- substitutional Pt at the Si site 3.0 Å below the Co/Si-terminated CoSi(100) surface: rev-vdW-DF2 (remark: this method missed its lab check on pure metals; the clean slab may be magnetic) E_f(Pt_Si) with respect to solid Pt and Si 2.05 eV
- gas-phase reaction AuCl(N2) → AuCl + N2: PBE0-D3(BJ) (remark: this method missed its lab check) enthalpy of bond dissociation at 298 K 117.6 kJ mol⁻¹, reaction entropy at 298 K and 1 bar 142 J/(mol K)